GGA-PBEsol predicts that tetragonal Ti₂CaSrN₄ [P4mm] has a lowest optical phonon at the zone centre (negative if imaginary) of 110.6 cm⁻¹.
GGA-PBEsol gives tetragonal Cd₂Mg₂CsAs₃ [P4mm] a lowest optical phonon at the zone centre (negative if imaginary) of 40.29 cm⁻¹.